Calculated properties

formula  case  method  remark  result
the gas-phase ligand exchange MoF6 + SiH(CH3)3 → MoHF5 + SiF(CH3)3  -  ωB97M-V//ωB97X-D3(BJ)  not checked against measurements  298 K reaction enthalpy -44.2 kJ mol⁻¹; ΔrG(100 °C, 1 bar) -52.9 kJ mol⁻¹; ΔrG(200 °C, 1 bar) -55.1 kJ mol⁻¹; ΔrG(300 °C, 1 bar) -57.3 kJ mol⁻¹; ΔrG(400 °C, 1 bar) -59.5 kJ mol⁻¹
gas-phase reaction HfCp2Cl2 + SiH(NH2)3 → HfHCpCl2 + Si(NH2)3(cyclo[CHCHCHCHCH])  second reactant: a molecular model of a hydride on nitride; surface modeled: silicon nitride  ωB97M-V//ωB97X-D3(BJ)  not checked against measurements  298 K reaction enthalpy 149.1 kJ mol⁻¹; ΔrG(100 °C, 1 bar) 136.7 kJ mol⁻¹; ΔrG(200 °C, 1 bar) 133.9 kJ mol⁻¹; ΔrG(300 °C, 1 bar) 131.1 kJ mol⁻¹; ΔrG(400 °C, 1 bar) 128.3 kJ mol⁻¹
gas-phase reaction AlH2(vinyl) → AlH + C2H4  -  PBE0-D3(BJ)  not checked against measurements  ΔH_298K for the reaction 128.5 kJ mol⁻¹; ΔS_rxn at 298 K and 1 bar 119 J/(mol K)
gas-phase reaction Sb(NMe2)3 + HF → SbF(NMe2)2 + HNMe2  -  PBE0-D3(BJ)  not checked against measurements  ΔH_298K for the reaction -65.1 kJ mol⁻¹; ΔS_rxn at 298 K and 1 bar 43 J/(mol K)
gas-phase reaction cyclo[CH(CH(CH3)2)CH2CH2CH(CH3)CH2CH2] → cyclo[CH(CH(CH3)2)CH2CH2CH(CH3)CHCH] + H2  -  ωB97M(2)//PBE0-D3(BJ)  not checked against measurements  ΔH_298K of reaction 118.5 kJ mol⁻¹
gas-phase reaction WOI3 → WOI2 + I  -  RPBE//PBE0-D3(BJ)  not checked against measurements  ΔH_298K of reaction 222.0 kJ mol⁻¹
protonolysis reaction ZrCl4(g) + HCOOH(g) → Zr(HCOO)Cl3(g) + HCl(g)  -  PBE0-D3(BJ)//ωB97X-D3(BJ)  the same calculation in ωB97M-V missed its lab check on transition metals' reaction enthalpies  298 K reaction enthalpy 7.3 kJ mol⁻¹
the gas-phase reaction BCl2(NHtBu) → BCl2(NH2) + Me2C=CH2  -  PBE0-D3(BJ)  not checked against measurements  ΔH_298K for the reaction 68.9 kJ mol⁻¹; ΔS_rxn at 298 K and 1 bar 180 J/(mol K)
gas-phase reaction Co(Me-amd)2 → Co + CH3NC(CH3)N(CH3)N(CH3)C(CH3)NCH3  Me-amd: N,N'-dimethylacetamidinate  optB88-vdW//PBE0-D3(BJ)  not checked against measurements; a ground state's spin is unsure  ΔH_298K of reaction 428.4 kJ mol⁻¹
gas-phase reaction Pt(acac)2 + HF → PtF(acac) + Hacac  acac: acetylacetonato  ωB97M(2)//PBE0-D3(BJ)  not checked against measurements  ΔH_298K for the reaction 209.0 kJ mol⁻¹
the gas-phase reaction GaMe2(nBu) → GaHMe2 + C4H8  C4H8: 1-butene  ωB97M-V//PBE0-D3(BJ)  not checked against measurements  ΔH_298K for the reaction 105.2 kJ mol⁻¹; ΔG (298 K, 1 bar) 55 kJ mol⁻¹; ΔG (500 K, 1 bar) 19 kJ mol⁻¹; ΔG (700 K, 1 bar) -17 kJ mol⁻¹
gas-phase reaction Pt(CH3)3Cp → Pt(CH3)2 + cyclo[CH(CH3)CHCHCHCH]  -  optB88-vdW//PBE0-D3(BJ)  not checked against measurements  ΔH_298K of reaction 119.7 kJ mol⁻¹
gas-phase reaction RuCp(allyl)(CO) + H2 → RuCpH(CO) + propene  -  PBE0-D3(BJ)  not checked against measurements  ΔH_298K for the reaction 130.1 kJ mol⁻¹; ΔS_rxn at 298 K and 1 bar 86 J/(mol K)
gas-phase reaction cyclo[CH(CH3)CH2CH2CH2CH2CH2] → cyclo[C(CH3)CH2CH2CH2CH2CH2] + H  -  r2SCAN+rVV10//PBE0-D3(BJ)  not checked against measurements  ΔH_298K of reaction 378.3 kJ mol⁻¹
the gas-phase ligand exchange MoO2I2 + Zn(C2H5)2 → MoO2(C2H5)I + Zn(C2H5)I  -  PW6B95-D3(BJ)//ωB97X-D3(BJ)  not checked against measurements  298 K reaction enthalpy -64.7 kJ mol⁻¹
gas-phase reaction Mg(acac)2 + H2O → Mg(OH)(acac) + Hacac  acac: acetylacetonato  ωB97M-V//PBE0-D3(BJ)  not checked against measurements  ΔH_298K for the reaction 139.3 kJ mol⁻¹; ΔG (298 K, 1 bar) 120 kJ mol⁻¹; ΔG (500 K, 1 bar) 105 kJ mol⁻¹; ΔG (700 K, 1 bar) 90 kJ mol⁻¹
the gas-phase reaction Sn(OiPr)4 + NH3 → Sn(NH2)(OiPr)3 + iPrOH  -  r2SCAN-D4//PBE0-D3(BJ)  not checked against measurements  ΔH_298K for the reaction 35.7 kJ mol⁻¹
gas-phase reaction between Zn(C2H5)2 and CH3 yielding Zn(CH3CH)(C2H5) and CH4 by abstraction  -  PW6B95-D3(BJ)//ωB97X-D3(BJ)  -  298 K reaction enthalpy -45.8 kJ mol⁻¹
gas-phase reaction SeH(tBu) → Se + isobutane  -  r2SCAN-D4//PBE0-D3(BJ)  not checked against measurements  ΔH_298K for the reaction 169.9 kJ mol⁻¹
gas-phase reaction SiMe3Cl + HF → SiMe2FCl + CH4  -  PBE0-D3(BJ)  -  ΔH_298K for the reaction -135.8 kJ mol⁻¹; ΔS_rxn at 298 K and 1 bar 5 J/(mol K)
gas-phase reaction MoOCl4 + Si(OSiH3)3 → MoOCl3 + SiCl(OSiH3)3  second reactant: a molecular model of an E′ centre, which is a threefold Si with an unpaired electron; surface modeled: silica  PW6B95-D3(BJ)//ωB97X-D3(BJ)  not checked against measurements  298 K reaction enthalpy -295.6 kJ mol⁻¹
gas-phase reaction Al(CH3CH(CH2)CH3)2(MeCp) → Al(MeCp) + CH3CH(CH3)CH2CH2CH(CH3)CH3  -  r2SCAN+rVV10//PBE0-D3(BJ)  not checked against measurements  ΔH_298K of reaction 48.1 kJ mol⁻¹
the gas-phase ligand exchange NbF5 + Si2H6 → NbHF4 + SiH3SiH2F  -  ωB97M-V//ωB97X-D3(BJ)  not checked against measurements  298 K reaction enthalpy 41.5 kJ mol⁻¹; ΔrG(100 °C, 1 bar) 31.7 kJ mol⁻¹; ΔrG(200 °C, 1 bar) 29.2 kJ mol⁻¹; ΔrG(300 °C, 1 bar) 26.6 kJ mol⁻¹; ΔrG(400 °C, 1 bar) 24.1 kJ mol⁻¹
gas-phase reaction SiI3CH3 → CH3 + SiI3  -  ωB97M(2)//PBE0-D3(BJ)  not checked against measurements  ΔH_298K of reaction 362.8 kJ mol⁻¹
gas-phase reaction CH3C(CH3)O → CH3C(CH2)O + H  -  PBE0-D3(BJ)  not checked against measurements  ΔH_298K of reaction 387.2 kJ mol⁻¹; ΔS_rxn (298 K, 1 bar) 117 J/(mol K)
the gas-phase reaction ZnF2 + H2S → ZnF(SH) + HF  -  CCSD(T)//PBE0-D3(BJ)  not checked against measurements  ΔH_298K for the reaction -36.5 kJ mol⁻¹
gas-phase ligand-exchange reaction ZnCl2 + BH3 → ZnHCl + BH2Cl  -  PW6B95-D3(BJ)//ωB97X-D3(BJ)  not checked against measurements  298 K reaction enthalpy 9.5 kJ mol⁻¹
gas-phase reaction Al(Me-amd)(CH3)2 → Al(CH3NC(CH2)NCH3)(CH3) + CH4  Me-amd: N,N'-dimethylacetamidinate  r2SCAN-D4//PBE0-D3(BJ)  not checked against measurements  ΔH_298K of reaction 137.3 kJ mol⁻¹
gas-phase reaction C6H5NH2 + cyclo[NHSiH2NHSiH2] → C6H5NHSiH2NHSiH2NH2  second reactant: a molecular model of a silazane ring of two Si; surface modeled: silicon nitride  PBE0-D3(BJ)//ωB97X-D3(BJ)  not checked against measurements; a structure keeps a stray imaginary mode  298 K reaction enthalpy -101.9 kJ mol⁻¹
gas-phase reaction AlH2(EtCp) → AlH2(CH3) + cyclo[C(CH2)CHCHCHCH]  -  rev-vdW-DF2//PBE0-D3(BJ)  not checked against measurements  ΔH_298K of reaction 147.5 kJ mol⁻¹
gas-phase reaction TeH(vinyl) → Te + C2H4  -  ωB97M-V//PBE0-D3(BJ)  not checked against measurements; spin-orbit coupling is treated only roughly  ΔH_298K for the reaction 63.4 kJ mol⁻¹; ΔG (298 K, 1 bar) 35 kJ mol⁻¹; ΔG (500 K, 1 bar) 16 kJ mol⁻¹; ΔG (700 K, 1 bar) -3 kJ mol⁻¹
gas-phase oxidative addition Ru(dmbd)(CO)2 + CH3OH → RuH(CH3O)(dmbd)(CO)2  dmbd: 2,3-dimethylbutadiene  PW6B95-D3(BJ)//ωB97X-D3(BJ)  the same calculation in ωB97M-V missed its lab check on transition metals' reaction enthalpies; a species has a lower, rearranged form; the path may end in a higher isomer of the product  298 K reaction enthalpy 18.9 kJ mol⁻¹